- Tl2Au4S3 [Pmmn]: r²SCAN static dielectric constant ε<sub>0</sub> 19.5
- Cu<sub>2</sub>MoTe<sub>4</sub> [I-42m, no. 121], holes: r2SCAN + spin-orbit coupling (remark: The undoped crystal's own electrons and holes change the coefficient by 10 μV/K or more up to 10¹⁹ per cm³ at 600 K and up to 10²⁰ at 900 K, and the second set's often at heavier doping and lower temperature too. Those values hang on the gap, and on giving electrons and holes the same relaxation time. r2SCAN usually makes a gap too narrow. HSE06 gives these bands a gap of 0.71 eV) thermopower at 600 K for a doping level of 1e+18 cm⁻³ 252 μV/K, thermopower at 600 K for a doping level of 1e+19 cm⁻³ 364 μV/K, thermopower at 600 K for a doping level of 1e+20 cm⁻³ 207 μV/K, thermopower at 600 K for a doping level of 1e+21 cm⁻³ 82 μV/K
- CuAlCl4 [P-42c], holes: HSE06 + spin-orbit coupling (remark: The holes are so heavy that they may hop rather than move in bands, which the calculation assumes) thermopower at 600 K for a doping level of 1e+18 cm⁻³ 787 μV/K, thermopower at 600 K for a doping level of 1e+19 cm⁻³ 589 μV/K, thermopower at 600 K for a doping level of 1e+20 cm⁻³ 392 μV/K, thermopower at 600 K for a doping level of 1e+21 cm⁻³ 204 μV/K
- type-d KCuF<sub>3</sub>: r2SCAN and HSE06 high-frequency dielectric constant 2.34, ionic dielectric constant 4.32, refr. index 1.53, double refraction 0.023, normal-incidence reflectance below the band gap 0.044, electronic contribution to the polarizability 4.89 Å³ per formula unit
- Sc<sub>3</sub>ZrN<sub>4</sub> [Cmmm, no. 65]: r²SCAN λ<sub>e</sub>-ph 0.28, proportion of the total e-ph coupling strength λ carried by the three lowest-lying branches 11 %, critical temperature for superconductivity 0.00 K, superconducting Tc from anisotropic theory 0.22 K, phonon-enhanced Sommerfeld coefficient 3.7 mJ/(K² mol of formula units), DOS at E<sub>F</sub> summed over both spin channels 0.15 per eV per atom
- Pd3TlH [Pm-3m], electrons: r2SCAN + spin-orbit coupling (remark: The undoped crystal's own electrons and holes change the coefficient by 10 μV/K or more up to 10²¹ per cm³ at 300 K, up to 10²¹ at 600 K and up to 10²¹ at 900 K, and the second set's often at heavier doping and lower temperature too. Those values, of which some even have their sign reversed, hang on the overlap, and on giving electrons and holes the same relaxation time. r2SCAN can close a real gap. HSE06 gives these bands no gap) thermopower at 300 K for a doping level of 1e+18 cm⁻³ 9 μV/K, thermopower at 300 K for a doping level of 1e+19 cm⁻³ 8 μV/K, thermopower at 300 K for a doping level of 1e+20 cm⁻³ 8 μV/K, thermopower at 300 K for a doping level of 1e+21 cm⁻³ 7 μV/K
- MoTe<sub>4</sub>Br [P-1, no. 2]: r2SCAN+rVV10 and r2SCAN wavenumber of the most intense infrared band 72 cm^-1, intensity of the strongest IR band 269 km/mol, total infrared absorption intensity 615 km/mol, highest polar longitudinal optical phonon frequency 277 cm^-1
- NaSrP<sub>3</sub>O<sub>9</sub> [P-1, no. 2], at 300 K: r²SCAN κ<sub>L</sub> along a 2.5 W m⁻¹ K⁻¹, LTC along the b-axis 1.2 W m⁻¹ K⁻¹, κ<sub>lat</sub> (c axis) 1.2 W m⁻¹ K⁻¹